DFT results

In experiments on W3O8 (monoclinic), the formation enthalpy is -2274 kJ/mol, or -2.143 eV/atom (298 K).
Q: What does r2SCAN+U give for W3O8 in P2/c?
A: The heat of formation is -2.07 eV/atom.

Q: What does DFT (r2SCAN) give for Ta3Fe2Si in C2/m?
A: The heat of formation is -0.31 eV/atom.

Task: estimate the SCAN result for Be4SiP4 in P-42m.
Answer: calculated bandgap 0.80 eV

Task: estimate the r2SCAN+rVV10 result for HfSnMoTe6 in P-3 (no spin).
Answer: mean atomic volume 30.3 A^3/atom

Task: estimate the r2SCAN+U result for MnAlZrO5 in P-1 (remark: the magnetic order is undecided).
Answer: net magnetic moment μ 0.25 μ_B/atom

Q: What does G₀W₀@r2SCAN (with r2SCAN's spin-orbit coupling added) give for NaSbTe2 in R-3m?
A: The calculated minimum direct band gap (G0W0+SOC) is 1.29 eV and the calculated energy of the minimum direct gap above Eg in G₀W₀ with SO coupling is 0.19 eV.

Q: What does DFT (r2SCAN) give for FrK2As in P-3m1?
A: The net magnetic moment μ is 0.00 μ_B/atom.

Q: What does DFT (r2SCAN) give for InOsO4 in P-421m?
A: The net magnetic moment μ is 0.00 μ_B/atom.

Task: estimate the DFT (r2SCAN) result for HeRb2K2ZrPo4 in I41/acd (no spin).
Answer: calculated density 4.55 g/cm³ and atomization energy per atom 2.63 eV/atom

Task: estimate the DFT (r2SCAN) result for BaLa3As3S in P4/nmm.
Answer: calculated density 5.51 g/cm³, E_compound − E_competing phases 9 meV/atom and atomization energy per atom 5.15 eV/atom

Task: estimate the DFT (r2SCAN) result for PdSc2O4 in P21/c.
Answer: calculated density 5.18 g/cm³, E_compound − E_competing phases 107 meV/atom, atomization energy per atom 6.18 eV/atom and D(EF) 0.05 per eV per atom

Q: What does DFT (r2SCAN) give for Ga16Si in P42/n (no spin)?
A: The calculated density is 5.83 g/cm³, the atomization energy per atom is 2.87 eV/atom and the D(EF) is 0.196 per eV per atom.